First-principles data

ScTe [#225] by DFT (r2SCAN) → E_f -1.3 eV per atom
dolomite-type BaTi(BO3)2, start: r²SCAN by GW (G0W0@r2SCAN) → theoretical bandgap 5.0 eV